Calculated properties

formula  symmetry  case  functional  remark  result
AsNbO8Yb2  I-4m2  -  DFT (PBEsol)  -  harmonic mean of the directional hole effective masses 5.018 m_0; VRH shear modulus G 54.18 GPa; modulus of elasticity (Hill average) 144.9 GPa; maximum zone-centre phonon frequency ω_max of the modelled cell 917.7 1/cm; energy of mixing ΔE_mix (reference states: YbNbO4 and YbAsO4, both in space group I41/amd) 2.182 meV per atom; Poisson's ratio νH in the Hill approximation 0.338
S4Sb4Se4Si  Imm2  -  r2SCAN meta-GGA  doubtful  harmonic mean of the directional hole effective masses 0.574 m_0
In7GaSe5S3  Pm  sheet, 2 layers  rVV10  -  harmonic mean of the directional hole effective masses 2.325 m_0
Al3Ga2N5  C2/m  -  r2SCAN meta-GGA  doubtful  harmonic mean of the directional hole effective masses 0.704 m_0
AsBa2OPZn2  Cm  -  GAM  doubtful  harmonic mean of the directional hole effective masses 0.427 m_0
Al2CuISe3  Cm  -  rev-vdW-DF2  -  harmonic mean of the directional hole effective masses 1.002 m_0
SrBiF5  C2/c  -  r2SCAN meta-GGA  -  harmonic mean of the directional hole effective masses 2.251 m_0
GeS4Se4SiSn2  P1  -  DFT-LDA  doubtful: the gap is so narrow that the bands may be inverted  harmonic mean of the directional hole effective masses 0.524 m_0
SnSi2N4  P21/m  -  TPSS  -  harmonic mean of the directional hole effective masses 1.293 m_0
ZrS2  R-3m  sheet, 1 layer  N12  -  harmonic mean of the directional hole effective masses 0.284 m_0
As5BGa2In2  Cm  -  r2SCAN meta-GGA  -  harmonic mean of the directional hole effective masses 0.085 m_0
O6Ta2Zn  C2  -  DFT (PBEsol)  -  harmonic mean of the directional hole effective masses 1.914 m_0; VRH shear modulus G 53.89 GPa; modulus of elasticity (Hill average) 138.8 GPa; maximum zone-centre phonon frequency ω_max of the modelled cell 869.4 1/cm; median of the energy distribution of optical transitions 7.622 eV; Poisson's ratio νH in the Hill approximation 0.288
Ba3Bi3LiO12Sr  R-3m  -  TASK  doubtful  harmonic mean of the directional hole effective masses 1.289 m_0
N2NbOY  Pmc21  -  HISS  doubtful  harmonic mean of the directional hole effective masses 0.881 m_0
BaS4Se2Ta2  Cm  -  r2SCAN meta-GGA  -  harmonic mean of the directional hole effective masses 0.549 m_0
Al2As2InSb  I-4m2  -  DFT (PBEsol)  -  harmonic mean of the directional hole effective masses 0.130 m_0; VRH shear modulus G 31.26 GPa; modulus of elasticity (Hill average) 79.84 GPa; c11 108.1 GPa; c12 25.84 GPa
Al4As4SeZn  R3m  -  rSCAN  -  harmonic mean of the directional hole effective masses 0.330 m_0
Al4As3InSb2  Cm  -  MS-B86bl  -  harmonic mean of the directional hole effective masses 0.209 m_0
Na4Zn2TiSnS2Se6  Cm  -  r2SCAN meta-GGA  doubtful  harmonic mean of the directional hole effective masses 1.041 m_0
O4ScV  Cmcm  -  r2SCAN meta-GGA  doubtful  harmonic mean of the directional hole effective masses 1.998 m_0
Cs2CaI2Cl2  I4/mmm  -  WC  -  harmonic mean of the directional hole effective masses 1.183 m_0
HfMgO6Y2  P21/c  -  r2SCAN meta-GGA  -  harmonic mean of the directional hole effective masses 1.211 m_0
BeMgTe3Zn  P3m1  -  r2SCAN+D3(BJ)  -  harmonic mean of the directional hole effective masses 0.313 m_0
Cd3SeTe3Zn  Cm  -  optB88-vdW  -  harmonic mean of the directional hole effective masses 0.148 m_0